## Li₂Pd in P6/mmm, No. 191, after r2SCAN structural relaxation
HSE results
remark: the lattice has imaginary phonons at 295 K in one or more functionals
resistivity–mean free path product for transport along a, constant-λ approximation: 19.4 ×10⁻¹⁶ Ω m²
ρ₀λ product along c (constant mean free path approximation): 7.43 ×10⁻¹⁶ Ω m²
constant-mean-free-path ρλ (harmonic mean over the three principal axes): 12.6 ×10⁻¹⁶ Ω m²

## layered hexagonal Al₀.₇₅Sc₀.₂₅N doped with 8.33 cat% B, held flat, σ = 0, single SQS configuration, Al₃₂Sc₁₂B₄N₄₈
HSE06 on r²SCAN+rVV10 geometries results
remark: not checked against measurements
valence band edge relative to the wurtzite VBM, with levels aligned at the anions: 0.44 eV
lowest unoccupied level relative to that of the wurtzite phase, aligned at the anions: -0.23 eV

## pristine Al(111), N atom (bonded to 2 C and Hf; one of 2 alike) of intact adsorbed Hf(NMe2)4, coverage 0.91 × 10¹⁴ cm⁻²
PBEsol ΔSCF on r²SCAN+rVV10 geometries results
remark: its lab check passed, but had no case like this; the hole is probably overscreened in this small cell; a charge-transfer final state, so the main line may lie higher
N 1s BE (vs. E_F, one-point calibration to experiment): 398.77 eV

## initially clean Cu(111) after adsorption of 9.1 O atoms per nm², reaction O(g) → O(surface), periodic surface cell, 0.66 nm² in area
RPBE//r²SCAN+rVV10 results
remark: r2SCAN+rVV10 missed its lab check; a rebuilt layer, which a real surface needn't reach
mean energy change of the reaction on going from zero to this coverage: -4.03 eV